First-principles data

Compound  Space group  Theory  Remark  ΔEf [eV atom⁻¹]
Mg2CdZnSe3S  Cm  PET-OMAD-S (machine-learned potential)  -  -0.9
Hf2Nb3V3S12  P1  LAK  doubtful: it includes the strain energy of another functional's geometry  -1.2
Ga₇P₄Sb₃  R3m  optB88-vdW  doubtful: it includes the strain energy of another functional's geometry  -0.2
MnFe₂Al₃  Cmmm  DFT-PBEsol  -  -0.3
CaNiCuSi₂  I4̄m2  DFT (LDA)  -  -0.6
BaFeSO  P2₁/m  DFT-r2SCAN  -  -1.9
In₇P₂As₂Sb₃  R3m  DFT (LDA)  doubtful: it includes the strain energy of another functional's geometry  -0.1
MgZn₅Te₂Se₄  Cm  DFT (LDA)  -  -0.6
MgHf₂C  R3̄m  DFT-HSE06  doubtful: it includes the strain energy of another functional's geometry  -0.6
Hg₂Ag₃  C2/m  DFT (LDA)  -  -0.2
VWP₂  Pmc2₁  PET-MAD-S 1.6 (machine-learned potential)  -  -0.6
TiSnO₄  I4₁md  MACE-MPA-0+D3(BJ) (machine-learned potential)  -  -2.5